First-principles data

We ran rev-vdW-DF2 on an ordered monolayer of the phosphonic acid C11H25O3P (R-PO(OH)2 → RPO3H* + H*, R = undecyl, H* on a surface anion) on clean wz-ZnO(101̄0) surface (molecules packed at 2.39 per nm², 2 to a cell) (remark: this kind of calculation missed its lab check; protons moved, so the layer isn't quite the equation's product) and found that its monolayer height, measured from the uncoated surface's highest atom to the molecules' highest atom with H omitted is 9.5 angstrom.